Simulation summary

DFT (LDA) gives LaMnTiSn2 in I-4m2 (remark: doubtful) a magnetic moment per atom of 0.3 μ_B/atom.

DFT-r2SCAN gives NbNi6Ti5 in Immm a θ_D from the mean sound velocity of 340.8 K.